Calculated properties

| Compound | Case | Method | Remark | Result |
|---|---|---|---|---|
| low-density amorphous structure of InGaZnO₄ at 4.75 grams per cubic centimetre | O atom (neighbours Ga at 1.83 Å (which has 4 O), Zn at 2.03 Å (4 O), In at 2.17 Å (5 O)), pristine structure from quench run 7 | HSE06 ΔSCF on r2SCAN geometries | not checked against measurements; a learned potential made the glass | O 1s binding energy relative to the average for oxygen in the defect-free film 0.06 eV |
| pristine W(110) | O atom (bonded to 3 W of the surface) of the adsorbed product of the step MoO2Cl2 → MoOCl2* + O*, adsorbate coverage of 0.88 per nm² | RPBE ΔSCF on r2SCAN+rVV10 geometries | not checked against measurements; the product may have lower forms | O 1s CLS vs. Mo-bonded O in gas-phase MoO₂Cl₂ (WF of the adsorbate-free surface added) -3.01 eV |
| amorphous SiO2 with 4.1 OH per nm² | O atom (in a molecule with no bond to the surface; bonded to C; accepting 2 H bonds from O) of intact adsorbed acetone, coverage 0.69 per nm² | r2SCAN ΔSCF on r2SCAN+rVV10 geometries | not checked against measurements; one small patch, and a learned potential made the glass; the surface is metastable, as it has a lower form; at best metastable, as a reacted form is lower | core-level O 1s binding-energy shift (relative to O bonded to C in gaseous acetone) 0.76 eV; initial-state part of the O 1s shift (relative to O bonded to C in gaseous acetone) 1.76 eV; final-state (screening) part of the O 1s shift (relative to O bonded to C in gaseous acetone) -1.00 eV |